Calculated properties

Q: What does r²SCAN give for BiSbO2Se (Cmmm, orthorhombic) ((001) plane strained biaxially by -2.25%)?
A: The longest distance from Bi to its first shell of neighbours is 2.348 Å and the strain normal to the (001) plane is 1.187 %.

Q: What does HSE06 give for BiAs3Se6 (P21/m, monoclinic) ((001) plane strained biaxially by -0.75%)?
A: The longest distance from Bi to its first shell of neighbours is 3.801 Å.

Q: What does r²SCAN give for Au6Sn2Bi3Sb (Amm2)?
A: The longest distance from Bi to its first shell of neighbours is 3.156 Å.

Task: estimate the r2SCAN+rVV10 result for BiAs2InSe2Te4 (Pm, monoclinic) ((001) plane strained biaxially by +1.5%).
Answer: longest distance from Bi to its first shell of neighbours 3.233 Å and strain normal to the (001) plane -1.684 %